[PBEsol] titanium niobium nitride (TiNbN2) (P-6m2, #187) (remark: doubtful: it includes the strain energy of another functional's geometry): enthalpy of formation = -1.70 eV/atom
[PET-MAD-S 1.6+D3(BJ) (machine-learned potential)] PbZnSeTe (R3m, #160): enthalpy of formation = -0.40 eV/atom
[PBE] cobalt copper silicide (CoCuSi2) (Pmn2_1, #31) (remark: doubtful: it includes the strain energy of another functional's geometry): enthalpy of formation = -0.19 eV/atom
[PBEsol] Ga4Al3PAs6 (R3m, #160): enthalpy of formation = -0.37 eV/atom
[MACE-MPA-0 (machine-learned potential)] La2SO6 (C2/c, #15): enthalpy of formation = -2.92 eV/atom
[PBE+D3(BJ)] ordered Sn0.2Ge0.8 (Imm2, #44): enthalpy of formation = 0.03 eV/atom
[PBE+D3(BJ)] Al2AsPO8 (I-4, #82) (remark: doubtful: it includes the strain energy of another functional's geometry): enthalpy of formation = -2.25 eV/atom
[MACE-MPA-0 (machine-learned potential)] SrCaZr2Nb4O16 (C2, #5): enthalpy of formation = -3.04 eV/atom
[PET-MAD-S 1.6 (machine-learned potential)] Ti2CN (R-3m): enthalpy of formation = -1.57 eV/atom
[PBE] tungsten zirconium molybdenum selenide (WZr2MoSe8) (Pmm2, #25) (remark: doubtful: it includes the strain energy of another functional's geometry): enthalpy of formation = -0.82 eV/atom
[LAK] Nb2Mo2SeS5 (Pm, #6) (remark: doubtful: it includes the strain energy of another functional's geometry): enthalpy of formation = -0.99 eV/atom
[PET-OMAD-S+D3(BJ) (machine-learned potential)] BiSbSTe2 (R3m, #160), sheet, 1L nanosheet: enthalpy of formation = -0.08 eV/atom
[PET-OMat-S (machine-learned potential)] hafnium tantalum niobium carbide (HfTa2NbC4) (C2/m, #12): enthalpy of formation = -0.73 eV/atom
[PET-OMAD-S (machine-learned potential)] tantalum vanadium nitride (TaVN2) (P31m, #157): enthalpy of formation = -1.23 eV/atom
[MACE-MPA-0 (machine-learned potential)] cadmium mercury zinc sulfide (CdHg2ZnS4) (Cm, #8): enthalpy of formation = -0.42 eV/atom
[PBEsol] Li4ZrTiSi2O10 (P4mm): enthalpy of formation = -2.84 eV/atom